Computed values

formula & symmetry & case & functional & remark & result \\
\hline
AgCdInSe$_{3}$ & No. 8 & vacancy on the selenium sublattice, site 2a at 0.5 0 0.25, in the growth that favours it most & r2SCAN+rVV10 with HSE06 band edges & - & defect formation energy at the valence band maximum (q = +2) 1.55 eV; defect formation energy at the valence band maximum (q = 0) 1.46 eV; defect formation energy at the valence band maximum (q = -1) 2.53 eV; defect formation energy at the valence band maximum (q = -2) 3.88 eV \\
germanium (Ge) & - & antimony-indium pair (Sb$_{Ge}$–In$_{Ge}$) & r2SCAN & - & lowest obtained energy ΔE$_{min}$ at 4.01 Å defect spacing and charge 0, measured from the closest-pair configuration 0.20 eV; lowest obtained energy ΔE$_{min}$ at 4.71 Å defect spacing and charge 0, measured from the closest-pair configuration 0.21 eV; lowest obtained energy ΔE$_{min}$ at 5.68 Å defect spacing and charge 0, measured from the closest-pair configuration 0.25 eV \\
GdIr$_{2}$(111) surface & No. 227 & top layer a half layer of Ir, then Gd & r2SCAN & - & surface formation energy 2.07 J m-2 \\
monoclinic Dy2O3 & C2/m & Ca on Dy's site, site 4i at 0.47 0 0.19 & r2SCAN with HSE06 band edges & 4f levels left out & (0/-1) acceptor level above the valence band 1.04 eV; (0/-1) acceptor level below the conduction band 4.52 eV \\
Sc$_{5}$Ag$_{4}$In(100) surface & No. 123 & top layer 5 Sc, then Ag$_{4}$In and, on the other side, top layer Ag$_{4}$In, then 5 Sc & r2SCAN & - & averaged surface energy E$_{surf}$ 1.44 J m-2; azimuthally averaged mean surface stress (tensile > 0) 1.1 N/m \\
antifluorite Mg2Ge & Fm-3m & Pm on Mg's site & r2SCAN with HSE06 band edges & 4f levels left out & (+1/0) donor level above the valence band 0.50 eV; (+1/0) donor level below the conduction band 0.01 eV \\
L21 Pd$_{2}$TiIn(111) surface & - & top layer a half layer of Pd, then Ti and, on the other side, top layer a half layer of Pd, then In & r2SCAN & - & averaged surface energy E$_{surf}$ 1.61 J m-2; azimuthally averaged mean surface stress (tensile > 0) 1.9 N/m \\
ordered Sn$_{0.5}$Ge$_{0.5}$O$_{2}$ & No. 65 & aluminum on the germanium site, in the growth that favours it most & r2SCAN with HSE06 band edges & further charges may be stable & formation energy with the Fermi level at midgap 0.94 eV \\
ZnAs2O4 & P21/c & interstitial Zn, in the growth that favours it most & r2SCAN+rVV10 with HSE06 band edges & further charges may be stable & defect formation energy at the valence band maximum (q = +2) -1.92 eV; defect formation energy at the valence band maximum (q = +1) 1.46 eV; defect formation energy at the valence band maximum (q = 0) 3.60 eV \\
FePd2 & I4/mmm & (103) surface, ending in FePd2 over FePd2 & r2SCAN & - & vacuum work function 4.71 eV \\
stannite CZSiS & No. 121 & antisite silicon on the zinc sublattice, in the growth that favours it most & r2SCAN with HSE06 band edges & - & defect formation energy at the valence band maximum (q = +2) 0.23 eV; defect formation energy at the valence band maximum (q = +1) 1.10 eV; defect formation energy at the valence band maximum (q = 0) 2.24 eV; defect formation energy at the valence band maximum (q = -1) 4.42 eV; defect formation energy at the valence band maximum (q = -2) 7.08 eV \\
aluminium nitride (AlN) & - & magnesium-carbon pair (Mg$_{Al}$–C$_{N}$) & r2SCAN & - & binding energy (C$_{N}^{+1}$ + Mg$_{Al}^{-1}$ → (C$_{N}$-Mg$_{Al}$)$^{0}$, isolated defects minus complex) 0.97 eV; binding energy (C$_{N}^{0}$ + Mg$_{Al}^{-1}$ → (C$_{N}$-Mg$_{Al}$)$^{-1}$, isolated defects minus complex) 0.40 eV; binding energy (C$_{N}^{-1}$ + Mg$_{Al}^{-1}$ → (C$_{N}$-Mg$_{Al}$)$^{-2}$, isolated defects minus complex) -0.95 eV \\